Formula  Case  Theory  Remark  Log10 of the uptake rate on NiSi(010) over that on SiO2 (150 °C)
bare NiSi(010), in the setting Pnma, whose b is the shortest axis versus amorphous SiO2 with 4.1 OH per nm²  initial uptake of HfCl4 after the inhibitor (dimethylamino)trimethylsilane (100 Pa; a layer with a one-molecule gap in each cell wherever it stays, which leaves NiSi(010) with none), precursor at 10 Pa  transition-state theory on rev-vdW-DF2//r2SCAN+rVV10 (no better than guessing on published processes)  this method missed its lab check on sticking probabilities; first steps on ideal surfaces, not a film's selectivity; one patch of a glass that a learned potential made; the slab has a lower form; this approach missed its lab check on selectivity; uptake on NiSi(010) may be too high; uptake on SiO2 may be too high  3.1